| Compound | Symmetry | Functional | Average volume per atom [Å^3/atom] |
|---|---|---|---|
| Pb2HfSnO6 | P4mm | LAK | 14.2 |